Computed values

PBEsol+DMFT run on V2TaIr in P42/mmc finished: maximum PM-phase persistent d-shell moment = 0.206 μ_B, highest instantaneous on-site magnetic moment of the d electrons = 1.879 μ_B, quasiparticle mass enhancement factor m*/m_b = 1.212
PBEsol+DMFT run on Sr2MnSeO6 in I4/m (remark: not the ground state) finished: maximum PM-phase persistent d-shell moment = 3.173 μ_B, highest instantaneous on-site magnetic moment of the d electrons = 3.370 μ_B